Co4 Ge2 Sc1 Sn4 in I$\bar{4}$2m; r2SCAN meta-GGA; nearest neighbours (Co–Ge) 2.38 Å; nearest neighbours (Co–Sn) 2.47 Å; nearest neighbours (Sc–Co) 2.87 Å
Ga1 In4 Zr5 in P4/mmm; r2SCAN meta-GGA; nearest neighbours (Zr–Ga) 2.92 Å; nearest neighbours (In–In) 3.12 Å; nearest neighbours (Zr–Zr) 3.12 Å
Br2 I2 K2 Sr1 in C2/m; r2SCAN+rVV10; nearest neighbours (Sr–Br) 3.05 Å; nearest neighbours (Sr–I) 3.21 Å; nearest neighbours (K–Br) 3.36 Å
Al12 Pd7 Sr2 in P$\bar{6}$; r2SCAN meta-GGA; nearest neighbours (Pd–Al) 2.50 Å; nearest neighbours (Sr–Al) 3.24 Å; nearest neighbours (Sr–Pd) 3.27 Å
Fe1 Pt1 Rh6 in P4/mmm; r2SCAN meta-GGA; nearest neighbours (Rh–Rh) 2.65 Å; nearest neighbours (Fe–Rh) 2.67 Å; nearest neighbours (Rh–Pt) 2.69 Å
Al3 Mn1 Ru4 in Pmmm; r2SCAN meta-GGA; nearest neighbours (Mn–Ru) 2.56 Å; nearest neighbours (Ru–Al) 2.58 Å
Ag1 In1 in C2/m; r2SCAN meta-GGA; nearest neighbours (Ag–In) 2.90 Å
Br4 Cr1 H1 in C2/c; r2SCAN+U+rVV10; nearest neighbours (H–Br) 1.70 Å; nearest neighbours (Cr–Br) 2.50 Å
Ca2Co2CP2 in C2/m; r2SCAN meta-GGA; nearest neighbours (Co–C) 1.74 Å; nearest neighbours (Co–P) 2.22 Å; nearest neighbours (Ca–C) 2.60 Å
C2 Hf4 In1 Tl1 in P$\bar{6}$m2; r2SCAN meta-GGA; nearest neighbours (Hf–C) 2.27 Å; nearest neighbours (Hf–In) 3.13 Å; nearest neighbours (Hf–Tl) 3.14 Å
Ce2 Ga1 Li1 S5 in Cmc2$_1$; r2SCAN meta-GGA; nearest neighbours (Ga–S) 2.27 Å; nearest neighbours (Li–S) 2.44 Å; nearest neighbours (Ce–S) 2.80 Å
Bi1 Ga1 O6 Te1 in P$\bar{3}$1c; r2SCAN meta-GGA; nearest neighbours (Te–O) 1.93 Å; nearest neighbours (Ga–O) 1.98 Å; nearest neighbours (Bi–O) 2.39 Å
C20H34N2NiO4P2S4 in P-1; r2SCAN+rVV10; nearest neighbours (N–Ni) 2.08 Å
B3 Cu2 Rh4 in Amm2; r2SCAN meta-GGA; nearest neighbours (Rh–B) 2.08 Å; nearest neighbours (Cu–Cu) 2.44 Å
Ag1 Mn1 Zn4 in P4/mmm; r2SCAN meta-GGA; nearest neighbours (Zn–Zn) 2.65 Å; nearest neighbours (Mn–Zn) 2.69 Å; nearest neighbours (Ag–Zn) 2.78 Å
C1 Ru1 Sn1 Y2 in P4/mmm; r2SCAN meta-GGA; nearest neighbours (Ru–C) 1.99 Å; nearest neighbours (Y–C) 2.49 Å; nearest neighbours (Y–Sn) 3.19 Å